Simulation summary

At the HISS level, N3≡Ga• + SH near the polar-face SiO2/Al0.25Ga0.75N interface (0.6 Å from interface 1 on the Al0.25Ga0.75N side, metal-face Al0.25Ga0.75N(0001) in contact with SiO2) (remark: one site in one model; the site was built around H, so may be tight; a lower structure may be missing; the passivant also bonds to other atoms; the passivant doesn't stay bonded at the defect; the defect moves or rebonds away from this site; its depth differs with its charge; not checked against measurements) shows a binding energy with respect to a gas-phase SH radical, positive when bound, with charge q = +1 before and after of 0.82 eV.

At the DD-r2SCAN level, Li incorporated on the Ga sublattice next to B incorporated on the Ga sublattice in α-gallium nitride (net magnetization 1 μB (q = +1), 0 μB (q = 0), metastable geometry for q = 0) (remark: the same atoms are lower as another defect) shows a configuration-coordinate difference ΔQ between the q = +1 and q = 0 equilibrium geometries of 4.19 amu^½ Å and a peak atomic displacement for the +1/0 charge-state pair of 0.46 angstrom.

According to r²SCAN, Se incorporated on the As sublattice next to Be incorporated on the Ga sublattice in cubic gallium arsenide (charge 0, atom: Se with 1 Be at 2.39 Å and 3 Ga at 2.55 Å, part of the defect) has a QTAIM atomic charge of Se in the ground state of -0.89 e.

At the r²SCAN level, an O atom (neighbours Zn at 1.95 Å (which has 4 O), In at 2.11 Å (6 O), In at 2.14 Å (6 O); 3.74 Å from the defect) at an O vacancy with one H 2.7 Å away (charge -1; as H on metal; the missing O was bonded to 4 Zn; the metals nearest to the vacant site are Zn at 1.6 Å, Zn at 1.7 Å, Zn at 1.7 Å, Zn at 2.8 Å and Zn at 3.1 Å) in a-InZnO (In:Zn = 1:5) (remark: such values missed their lab check; a learned potential made the glass; metals trap two of the electrons, and in HSE06 such forms are almost never as stable as charge +1) shows an electric quadrupole coupling constant C_Q of the O-17 nucleus of -4.15 MHz and a η (EFG) of 0.72.

According to r2SCAN with HSE06 band edges, Ni incorporated on the Ge sublattice in rutile germanium dioxide (P42/mnm, tetragonal) (optimal growth conditions for doping, Ni at -1.5 eV and Ge at -3.25 eV on a chemical-potential scale where the pure elements are 0) (remark: not checked against measurements) has an E_form at the VBM (q = 0) of 1.47 eV, an E_form at the VBM (q = -1) of 3.37 eV, an E_form at the VBM (q = -2) of 6.16 eV and a defect formation enthalpy with the Fermi energy at midgap of 1.47 eV.

According to binary-encounter-Bethe (BEB) theory on G0W0 levels//ωB97X-D3(BJ), gaseous Ti(SH)2 (name: bis(sulfanyl)titanium) (remark: not checked against measurements) has an electron-impact TICS at 50 eV of 13.1 Å², an electron-impact TICS at 70 eV of 13.2 Å², an electron-impact TICS at 100 eV of 12.4 Å², an electron-impact TICS at 200 eV of 9.40 Å², an electron-impact TICS at 500 eV of 5.36 Å² and an electron-impact TICS at 1000 eV of 3.21 Å².

At the RPBE//rev-vdW-DF2 level, the reaction Rh(MeCp)(chd)* → Rh(cyclo[C(CH2)CHCHCHCH])(chd)* + H* on Rh(111) precovered with 7.6 CO per nm² (1.57 nm² cell, chd: 1,3-cyclohexadiene) (remark: the reactant is unbound in this method, so this means little) shows a forward barrier Ea,fwd, referenced to the adsorbed reactant of 0.49 eV.

According to ωB97M-V/SMD//B3LYP-D4 with no outer waters, aqueous-phase [As(C2H4NO2)(OH)3]− (seesaw, singlet, ligand bound by 1 amine N; ligand, in any protonation state: glycinate) has a Wiberg bond index (WBI) for As–N(amine) of 0.16, a lowest As–hydroxide bond order (Wiberg) of 0.71 and a largest As–O(hydroxo) Wiberg bond index of 0.81.

According to RPBE, off-center substitutional O at the Si site in cobalt disilicide (Fm-3m, cubic) (remark: not checked against measurements) has an E_f − E_f,min for O sites, Co-rich limit bounded by zero native defect formation energy of 1.29 eV.

According to B3LYP-D4/C-PCM, the fourth TS on the aqueous pathway for HF-induced Si–N bond cleavage in the Si(NH2)2(OH)–NHSiH3 cluster representing silicon nitride (6 further explicit waters, etchant at 1 mol/L, associative path; at this point: Si-F forms) has a Si(central)–N(leaving) bond length of 1.731 angstrom, an imaginary-mode frequency νi (magnitude) of 110 cm-1, a bond-forming Si–F distance of 2.540 angstrom and an angle between the forming bond and the leaving-group bond of 175 °.

According to binary-encounter-Bethe (BEB) theory on G0W0 levels//ωB97X-D3(BJ), gaseous MnI(CO)4 (name: tetracarbonyliodomanganese) (remark: not checked against measurements) has an ionization rate constant Kiz for Maxwellian electrons at Te = 2 eV of 7.6e-16 m³/s, an ionization rate constant Kiz for Maxwellian electrons at Te = 3 eV of 5e-15 m³/s, an ionization rate constant Kiz for Maxwellian electrons at Te = 5 eV of 2.8e-14 m³/s and an ionization rate constant Kiz for Maxwellian electrons at Te = 10 eV of 1.4e-13 m³/s.

At the GGA-PBEsol level, a kink in a step parallel to the [1-11] direction on the (110) facet of tungsten (Im-3m, cubic) (W atom with coordination number 13 (cutoff 3.28 Å) on the unreconstructed (17 14 -5) vicinal surface, kink spacing 11.8 Å, terrace width 9.2 Å) shows a displacement Δz from the ideal bulk site along the outward normal of the vicinal surface of 0.08 angstrom, an average bond length change relative to bulk of -0.3 % and an occupied d-band center relative to the Fermi level of -2.78 eV.